Simulation summary

Task: estimate the rev-vdW-DF2 result for Ir(CH2CHCH2)3* → Ir(CH2CHCH2)2(CH2CCH2)* + H* on Ir(111) precovered with 3.1 CH2CHCH2/nm² (surface cell area 1.61 nm²) (remark: this method missed its lab check on clean surfaces' barriers).
Answer: activation barrier from the adsorbed reactant 0.69 eV

Q: What does rev-vdW-DF2 give for the reaction Ru(dmbd)(CO)3* → Ru(CH3C(CH)C(CH2)CH3)(CO)3* + H* on Ru(0001) precovered with 7.5 CO per nm² (1.59 nm² cell, dmbd: 2,3-dimethylbutadiene) (remark: this method missed its lab check on clean surfaces' barriers; the barrier may be too high, as the path starts above the reactants' lowest state; only an estimate, as no saddle converged)?
A: The activation barrier from the adsorbed reactant is 0.95 eV and the energy of the transition state relative to the gas-phase reactant is -2.36 eV.

Q: What does RPBE//rev-vdW-DF2 give for the reaction HCOOH* → COOH* + H* on Rh(111) precovered with 1.9 (MeCp) per nm² (1.57 nm² cell) (remark: the reactant is unbound in this method, so this means little)?
A: The activation barrier from the adsorbed reactant is 0.42 eV.